DFT results

## diamond cubic silicon in Fd-3m, boron substitutional complexed with carbon in an interstitial position, overall spin moment 0 μB when the defect charge is +1, 1 μB when it is 0
HISS results
remark: one vibration describes it poorly; from an extrapolated curve; such values missed their lab check
dimensionless Huang–Rhys coupling constant S for the defect relaxing in charge state 0 from its charge +1 geometry: 39

## α-aluminium oxide, gallium at the aluminum position complexed with copper in an interstitial position, charge +3, spin 1, about C1 symmetry, nucleus: Al with 6 O at 1.80 to 1.99 Å and 1 Cu at 2.28 Å, 2.28 Å from the atom with the most spin
HSE06 results
²⁷Al CQ: -0.76 MHz
EFG asymmetry (Vxx − Vyy)/Vzz: 0.27
Voronoi spin population of the atom: -0.007 electrons
atomic s spin population ρs (PAW sphere): -0.001 electrons
p-orbital spin population in the atom's PAW sphere: -0.002 electrons
d-projected spin magnetization within the atom's PAW sphere: -0.001 electrons